## BuNH2 adsorbed on hydroxylated monoclinic HfO2(-111), with 2.3 terminal OH and 2.3 bridging OH per nm², molecular adsorption, coverage 0.76 nm⁻²
r²SCAN+rVV10 results
remark: not checked against measurements
E_slab+ads − E_slab − E_ads,free: -1.76 eV